| compound | symmetry | system | method | result |
|---|---|---|---|---|
| LaAl3C3 | Pnma | - | DFT (r2SCAN) | modulus of rigidity 120 GPa; Young's modulus 283 GPa |
| RbReO4 | Pbcn | (010) surface | r2SCAN+rVV10 | adsorption energy of H₂O calculated with this run's functional -0.49 eV |
| Cs₂Au | P6₃/mmc | (101̄0) surface plane | r2SCAN+rVV10 | vacuum work function 1.77 eV |
| Sr₅N₃ | C2/m | - | r2SCAN+rVV10 | volume 25.8 Å³ per atom |